DFT results

Formula, Symmetry, System, Method, Remark, Surface energy per unit area [J/m²]
V₆IrSi(111), "F4₁32, No. 210", -, DFT (r2SCAN), -, 3.1
Ca₂Hg₉Zn₈(202̄5), "R3̄m, No. 166", -, DFT (r2SCAN), -, 0.4
Sn₂Sb(0001), "R3̄m, No. 166", -, r2SCAN+rVV10, -, 0.2
Ta₉Ir₈AuGa₂Ge₇(001), "I4̄m2, No. 119", -, DFT (r2SCAN), may be polar, 2.2
ZrPd₂Be₃(112̄2), "P6/mmm, No. 191", -, r2SCAN+rVV10, -, 2.3
ZnS(111), "Pa3̄, No. 205", -, DFT (r2SCAN), -, 0.4
B25C6N25, Pm, (10-2) surface, r2SCAN+rVV10, may be polar, 1.2
WRuB₄(013), "Pmma, No. 51", -, DFT (r2SCAN), -, 3.1